Computed values

| crystal | system | method | remark | d(Si–C) between the attacked and leaving atoms [Å] | interatomic distance from the attacked Si center to the O of the reacting molecule [Å] | O(molecule)–H(transferred) distance [Å] | C(leaving)–H(transferred) distance [Å] |
|---|---|---|---|---|---|---|---|
| hydrogenated amorphous silicon carbon nitride (SiCN:H) with 39 at.% H (model composition Si$_{36}$N$_{22}$C$_{28}$H$_{54}$) | reaction Si-CH3 + H2O → Si-OH + CH4 of one molecule with one Si-CH3 bond, at one 1.87 Å bond picked as typical, with the attacked Si bonded to 2 N and 2 C, and the leaving C to 3 H and 1 Si at angles of 110°, 111° and 113° to the bond, with the molecule beside it, before it reacts | r2SCAN+rVV10 | the glass is a bond-switching model | 1.87 | 4.40 | 0.97 | 4.32 |